Within r2SCAN-D4//ωB97X-D3(BJ), the gas-phase reaction Ru(dmpd)2 + Si(NH2)4 → Ru(NHSi(NH2)3)(dmpd) + Hdmpd (second reactant: a molecular model of an amino group; surface modeled: silicon nitride; Hdmpd: 2,4-dimethyl-1,3-pentadiene, dmpd: 2,4-dimethylpentadienyl) (remark: not checked against measurements; the saddle lies below the separated products) is found to have a ΔH‡ (298 K, singlet path, vs. separated reactants) of 51.1 kJ/mol. the gas-phase reaction SiFI3 → SiFI + I2 was studied in optB88-vdW//PBE0-D3(BJ) (remark: the same calculation in ωB97M-V missed its lab check on main-group barriers), where its transition-state enthalpy relative to reactants at 298 K, one step equals 263.3 kJ/mol. the gas-phase reaction Ag(NEtMe) → Ag(NHMe) + C2H4 was studied in CCSD(T)//PBE0-D3(BJ) (remark: not checked against measurements), where its H_TS − H_reactants at 298 K, single step equals 203.2 kJ/mol. the gas-phase silylation reaction Nb(CH3)3Cl2 + SiH4 → Nb(SiH3)(CH3)3Cl + HCl was studied in CCSD(T)//ωB97X-D3(BJ) (remark: not checked against measurements; its basis overbinds saddles with such heavy atoms, so the barrier is probably too low), where its ΔH‡ (298 K, singlet path, vs. separated reactants) equals 170.0 kJ/mol.